DFT results

Calculations on Al on Y's site next to interstitial H in cubic Y2O3 (space group Ia-3) (charge +1, on the Y site with 6 O at 2.25 to 2.33 Å, atom: Y with 6 O at 2.22 to 2.46 Å, 4.0 Å from the defect) with PBEsol ΔSCF on r2SCAN geometries (remark: such values missed their lab check, which had only other elements) yield an Y 3d XPS chemical shift vs. the equivalent site in the defect-free crystal of 0.53 eV and an Y 3d core-level binding energy shift relative to the average over Y sites in the perfect crystal of 0.51 eV.